The reaction O-H* + WCl5 → O-WCl4* + HCl on amorphous Al2O3 with 7.2 OH per nm² (1.11 nm² cell) was studied in r2SCAN+rVV10 (remark: not checked against measurements; one patch of a glass that a learned potential made; the slab has a lower form), where its energy change of reaction from isolated reactants to adsorbed products equals -2.12 eV, its ΔE, separated reactants → separated products equals -1.63 eV and its desorption energy of the gaseous by-product equals 0.49 eV.
Within r2SCAN+rVV10, the band of the Sn-H stretch of SnH3 bonded to Si (the higher in wavenumber of 2 such; one mode per cell) at the reacting site after the step SnH4(g) → SnH3* + H* (at the two atoms of one dimer (bare Si and bare Si)) on clean Si(001)-2×1 (2.4 nm² cell) (remark: the product may have lower forms) is found to have a harm. freq. of 1910 cm^-1, a Morse-corrected vibrational frequency of 1846 cm^-1 and a harmonic frequency with H replaced by D of 1355 cm^-1.
Within optB88-vdW//rev-vdW-DF2, SiF₄* → SiF₃* + F* on the Si-terminated tetragonal WSi₂(112) surface (remark: not checked against measurements) is found to have a ΔE of reaction with adsorbates at infinite separation of -1.05 eV.
Within HSE06+D3(BJ)//r2SCAN+rVV10, a single Co adatom on 4H-SiC(0001), with one H on each top Si atom (including any reaction with the surface) (remark: the same calculation in r2SCAN+rVV10 missed its lab check; it reacts with the surface, and a lower structure may well be missing) is found to have an adatom binding energy E_b, free-atom reference (positive = bound) of 1.58 eV.
Within CCSD(T)//ωB97X-D3(BJ), electron-impact ion-pair formation from gas-phase YCl₂(NCO) yielding YCl₂⁺ and NCO⁻ (remark: not checked against measurements) is found to have a 0 K thermochemical threshold energy of 8.42 eV.
Within harmonic transition-state theory on RPBE//rev-vdW-DF2, Hf(NH₂)I₂* → Hf(NH)I₂* + H* on Hf/N-terminated HfN(100) (remark: the program warned about an electronic state; the barrier may be too low, as DFT didn't follow the whole path) is found to have a decadic logarithm of the forward rate coefficient in s⁻¹ at 200 °C of 7.3, a decadic logarithm of the forward rate coefficient in s⁻¹ at 300 °C of 8.3, a decadic logarithm of the forward rate coefficient in s⁻¹ at 400 °C of 9.0 and a log10(k_rev/s⁻¹) at 300 °C, per site at unit coverages of 2.6.
Within GGA-PBEsol, the band of the antisymmetric Si-C stretch of CH3 bonded to Si (mixed with the rock of CH3 bonded to Si; one mode per cell) at the reacting site after the step O-H* + SiMe3(NMe2) → O-SiMe3* + HNMe2 on hydroxylated MgO(111), with 13.1 bridging OH per nm² (0.9 nm² cell) (remark: the product may have lower forms) is found to have a mean bond length ⟨r⟩ of the stretching bonds of 1.895 Å.
the reaction Ni(cyclo[CCHCHCHCH])(NO)* → Ni(NO)* + cyclo[CCHCHCHCH]* on Ni/Si-terminated NiSi(111) was studied in rev-vdW-DF2, where its breaking Ni-C bond distance at the TS equals 2.64 Å, its TS imaginary mode frequency with a frozen slab (absolute value) equals 67 cm^-1, its Bader charge on the adsorbate in the transition state (net) equals -1.43 e and its ZPE(TS) − ZPE(reactant state) equals -0.01 eV.
(0001)-oriented wurtzite Al₀.₇₅Sc₀.₂₅N between short-circuited tantalum-terminated TaN(111) electrodes (8 cation planes thick, ordered alloy with zigzag chains of the rarer cation, rock-salt TaN strained to fit the film, abrupt single-domain model) was studied in RPBE on r2SCAN+rVV10 geometries (remark: the same calculation in r2SCAN+rVV10 missed its lab check; an electrode reconstructed; includes any change in the interface's bonding), where its electron barrier change ΔΦ_n upon polarization switching (away from the electrode minus toward it) equals -0.22 eV.
Rh₂Si (012) (space group Pnma) (outer planes as cut: Rh/Rh/Rh/Rh at depths of 0.0/0.1/0.7/0.8 Å, axes: 5.5 × 3.9 × 7.4 Å) was studied in RPBE//rev-vdW-DF2 (remark: not checked against measurements), where its surface energy γ (at mid-range chemical potentials) equals 2.08 J/m^2.
Within r2SCAN+rVV10//rev-vdW-DF2, cleavage of Pt(CH₂CHCH₂)(CH₂CHCH)* into Pt(CH₂CHCH₂)* and CH₂CHCH* on PtSi(011) terminated by Si (axis convention b < a < c) (remark: this method puts whole depositions too far uphill) is found to have a ΔE of reaction with adsorbates at infinite separation of -0.26 eV.
Within optB88-vdW//r2SCAN+rVV10, tetrakis(dimethylamido)hafnium adsorbed on bare TiN(100) surface (1.16 nm² cell) (remark: not checked against measurements) is found to have a molecular adsorption energy (negative if bound) of -2.81 eV.
Within PBE0-D3(BJ), the gas-phase reaction Te(iPr)2 + HF → Te(iPr)F + C3H8 (remark: not checked against measurements; the barrier from the reactants' complex may be much higher) is found to have an enthalpy of activation, ΔH‡, at T = 298 K for a single step, with separated reactants as the zero of enthalpy of 200.3 kJ/mol and an activation entropy ΔS‡ at 298 K and 1 bar, elementary step, referenced to the isolated reactants of -128 J/(mol K).
Within CCSD(T)//ωB97X-D3(BJ), gas-phase negative ion formation via e⁻ + RhHF₂ → RhHF + F⁻ (remark: not checked against measurements) is found to have a 0 K thermochemical threshold energy of 0.62 eV.
the first transition state in the aqueous cleavage of the Si-Si bond of SiF2-Si on an edge of a ten-atom cage cut from silicon and capped with H, as on a (100) face (a cluster model of silicon) by HF2⁻ (3 further explicit waters, etchant at 1 mol/L, associative path; at this point: Si-F forms) was studied in ωB97M-V/SMD//B3LYP-D4, where its Si-Si Wiberg bond order (bond to the leaving group) equals 0.93, its IAO-derived charge of the silicon center equals 1.19 e, its IAO atomic charge on the departing Si atom equals -0.01 e and its Si-F WBO (bond being formed) equals 0.14.
Within HSE06 hybrid DFT, wurtzite ZnO:Al with 8.33% cation-site substitution and 4.17% of cation sites vacant for charge compensation (stress-free, one quasi-random Zn42Al4O48 cell) (remark: not checked against measurements) is found to have an open-circuit longitudinal sound velocity along the c axis of 6.35 km s⁻¹.